DFT results

## ScInAl₂N₄ (space group #12)
PET-OMat-S (machine-learned potential) results
formation energy from the elements: -0.95 eV per atom

## YNi₃Zn₂ (space group #191)
GGA-PBEsol results
formation energy from the elements: -0.39 eV per atom

## Cu₂InScSe₃S (space group #1)
rSCAN results
remark: doubtful: it includes the strain energy of another functional's geometry
formation energy from the elements: -0.88 eV per atom

## Ta₂Nb₃VC₆ (space group #156)
GGA-PBEsol results
formation energy from the elements: -0.61 eV per atom

## ZrAu₂In (space group #47)
r2SCAN meta-GGA results
formation energy from the elements: -0.43 eV per atom

## YMn2Si2 (space group I4/mmm)
HSE06 hybrid DFT results
remark: doubtful
formation energy from the elements: -0.56 eV per atom

## CrGeN₂ (space group #194)
r2SCAN meta-GGA results
formation energy from the elements: 0.01 eV per atom

## ZnZr3 (space group Pmm2)
GGA-PBEsol results
formation energy from the elements: -0.03 eV per atom

## Sr6GeO8 (space group Fm-3m)
SevenNet-0+D3(BJ) (machine-learned potential) results
formation energy from the elements: -2.66 eV per atom

## Sc₂ZrZn₆ (space group #191)
r2SCAN meta-GGA results
formation energy from the elements: -0.39 eV per atom

## PtNiAl₂ (space group #225)
r2SCAN meta-GGA results
formation energy from the elements: -0.85 eV per atom

## Li₂LaBiTe₄ (space group #10)
SCAN results
remark: doubtful: it includes the strain energy of another functional's geometry
formation energy from the elements: -1.02 eV per atom

## BaSrSc4S4Se4 (space group C222)
vdW-DF3-opt1 results
formation energy from the elements: -1.85 eV per atom

## BaSrTiTe₄ (space group #11)
HSE06 hybrid DFT results
formation energy from the elements: -1.43 eV per atom

## ordered InP₀.₁₂₅As₀.₈₇₅ (space group #160)
DFT-LDA results
remark: doubtful: it includes the strain energy of another functional's geometry
formation energy from the elements: -0.20 eV per atom

## Ti4In3 (space group P6/mmm)
MACE-MPA-0 (machine-learned potential) results
formation energy from the elements: 0.08 eV per atom

## Nb₂Pt (space group #129)
TPSS results
formation energy from the elements: -0.37 eV per atom

## SrTlClBr₂ (space group #11)
vdW-DF3-opt1 results
formation energy from the elements: -1.95 eV per atom

## Ru₂Ga₂Ge (space group #164)
HSE06 hybrid DFT results
formation energy from the elements: -0.30 eV per atom

## La₄Y₂SnSiC₂ (space group #139)
r2SCAN meta-GGA results
formation energy from the elements: -0.55 eV per atom

## ZrS (space group #129)
r2SCAN meta-GGA results
formation energy from the elements: -1.69 eV per atom

## HfZrAg₂Cu₂Al₂ (space group #115)
PET-OMAD-S (machine-learned potential) results
formation energy from the elements: -0.23 eV per atom

## BiNbO₄ (space group #2)
r2SCAN meta-GGA results
formation energy from the elements: -2.30 eV per atom

## AlIn3S2Se4 (space group Cm)
r2SCAN meta-GGA results
formation energy from the elements: -0.77 eV per atom

## ZrAu₂Al (space group #194)
r2SCAN+SOC results
formation energy from the elements: -0.64 eV per atom

## KRhO₂ (space group #164)
MACE-MPA-0 (machine-learned potential) results
formation energy from the elements: -1.12 eV per atom

## AlB₂ (space group #191)
rSCAN results
formation energy from the elements: -0.06 eV per atom
experiment: formation enthalpy = -16 kcal/mol (298 K)

## Ag₂Ni₃Zn (space group #123)
r2SCAN+rVV10 results
formation energy from the elements: 0.14 eV per atom

## Al4NAs2P (space group R3m)
MS-B86bl results
formation energy from the elements: -0.47 eV per atom

## MgYAg₂ (space group #225)
SCAN+rVV10 results
formation energy from the elements: -0.37 eV per atom

## TaVAu₆ (space group #65)
HSE06 hybrid DFT results
formation energy from the elements: -0.07 eV per atom

## SbAs3O2S4 (space group Cm)
DFT-LDA results
remark: doubtful: it includes the strain energy of another functional's geometry
formation energy from the elements: -0.52 eV per atom